Calculations on Zn vacancy in Zn3BeSe4 (I-42m) (site 2a at 0 0 0, in the growth that favours it most) with r2SCAN with HSE06 band edges yield a formation energy with Fermi level in mid gap of 0.57 eV.
Calculations on a Na antisite on the Ag site in orthorhombic NaAgZnF4 (Imma, No. 74) (in the growth limit that most favours this defect) with r2SCAN with HSE06 band edges (remark: Its formation energy is below zero at every Fermi level, so either the crystal takes up this defect in bulk, or a competing phase that would limit it isn't listed) yield a formation energy with Fermi level in mid gap of -0.14 eV.